Calculated properties

intermetallic Rh8Ga in I4/mmm, lattice fixed to that of Mn8Ga
functional: DFT (PBEsol)
calculated bandgap energy: 0.00 eV

nickel thallium selenide NiTlSe in C2/m
functional: PET-OMat-S (machine-learned potential)
formation energy per atom: -0.22 eV atom⁻¹